DFT results

Formula & Symmetry & Theory & Remark & Energy of mixing from Na2MgPb and Na2InPb in the P63/mmc structure [meV/atom] \\
\hline
hexagonal Na$_{4}$MgInPb$_{2}$ & #187 & DFT (PBE) & doubtful: the cell and its end members may not have kept one structure & 3.426 \\
Na8Mg3InPb4 & P-6m2 & DFT (PBE) & doubtful: the cell and its end members may not have kept one structure & 2.150 \\